Computed values

Compound & Symmetry & System & Theory & Maximum p-type power factor (direction-averaged, from a model fitted to full matrix elements) [μW/(cm K²)] \\
\hline
cubic K$_2$Sn$_2$O$_3$ & - & carriers: holes & a model fitted to full electron-phonon transport (PBEsol, on bands fitted to HSE06's) & 3.6 \\
Al1 Ga1 N2 & #26 & carriers: holes & a model fitted to full electron-phonon transport (PBEsol, on bands fitted to HSE06's, with spin-orbit coupling) & 25 \\
zinc-blende SnSi & - & carriers: both & a model fitted to full electron-phonon transport (PBEsol, on bands fitted to HSE06's, with spin-orbit coupling) & 47 \\
As2 Ga2 Se1 Si2 Te1 & #156 & carriers: holes & a model fitted to full electron-phonon transport (PBEsol, on bands fitted to HSE06's, with spin-orbit coupling) & 7.7 \\
B3 BeTe & - & - & a model fitted to full electron-phonon transport (PBEsol, on bands fitted to HSE06's, with spin-orbit coupling) & 27 \\
Ag1 In5 Se8 & #111 & - & a model fitted to full electron-phonon transport (PBEsol, on bands fitted to HSE06's, with spin-orbit coupling) & 6.9 \\
GaAlTeSe & P63mc & carriers: holes & a model fitted to full electron-phonon transport (PBEsol, on bands fitted to HSE06's, with spin-orbit coupling) & 13 \\
WMoSe2S2 & P-6m2 & carriers: holes & a model fitted to full electron-phonon transport (PBEsol, on bands fitted to HSE06's, with spin-orbit coupling) & 90 \\